First-principles data

| crystal | theory | energy per unit interface area [J/m^2] |
|---|---|---|
| In₂AsP(110)–VCoSi interface | DFT-r2SCAN | 1.49 |
| 3C-SiC(100)–Ru₂Si interface | DFT-r2SCAN | 1.53 |
| β-Ga₂O₃(100)–lanthanum monosulfide interface | DFT-r2SCAN | -2.36 |
| Mo on GaP(110) | DFT-r2SCAN | 1.17 |
| InGaP₂(001)–gadolinium hexaboride interface | DFT-r2SCAN | 0.46 |
| zinc oxide (101̄0)–RhSb interface | DFT-r2SCAN | 1.61 |
| RuAl on BeTe(001) | DFT-r2SCAN | 1.04 |
| F-terminated diamond(110)–YIn interface | DFT-r2SCAN | -6.62 |
| gallium arsenide (110)–MoNi₄ interface | DFT-r2SCAN | 0.92 |
| c-BN(110)–tantalum carbide interface | DFT-r2SCAN | 4.15 |
| Ti2Pd on Ge(110) | DFT-r2SCAN | 0.08 |
| cadmium telluride (110)–titanium diboride interface | DFT-r2SCAN | 1.79 |
| PdCu3 on AlN(10-10) | DFT-r2SCAN | 2.22 |
| CdZnTe₂(110)–iridium interface | DFT-r2SCAN | 1.43 |
| H-terminated diamond(100)–lanthanum interface | DFT-r2SCAN | 0.92 |
| Ag on CdS(0001) | DFT-r2SCAN | 0.66 |
| Nb2Se3 on 3C-SiC(001) | DFT-r2SCAN | 3.20 |
| NbCr2 on AlN(10-10) | DFT-r2SCAN | 2.63 |
| InAlAs₂(110)–HfGe interface | DFT-r2SCAN | 0.96 |
| zinc oxide (101̄0)–HfGe interface | DFT-r2SCAN | -1.91 |
| ZrH on GaSb(001) | DFT-r2SCAN | -0.02 |
| silicon(111)–tantalum trialuminide interface | DFT-r2SCAN | 1.23 |
| O-terminated diamond(100)–AgZn interface | DFT-r2SCAN | -2.19 |
| 4H-SiC(0001̄)–CuGa₂ interface | DFT-r2SCAN | 1.03 |
| aluminum nitride (0001̄)–tantalum monoboride interface | DFT-r2SCAN | 3.25 |
| germanium(110)–Y₃Au₂ interface | DFT-r2SCAN | -0.85 |
| O-terminated diamond(100)–LaPd₅ interface | DFT-r2SCAN | -2.14 |
| beryllium telluride (110)–gadolinium monosilicide interface | DFT-r2SCAN | -0.71 |
| β-Ga₂O₃(100)–HfGa₂ interface | DFT-r2SCAN | -0.86 |
| AlGaN₂(0001̄)–LaZn₄ interface | DFT-r2SCAN | 1.09 |
| diamond(111)–rhodium monotelluride interface | DFT-r2SCAN | 3.36 |
| ScIn3 on ZnO(000-1) | DFT-r2SCAN | -2.85 |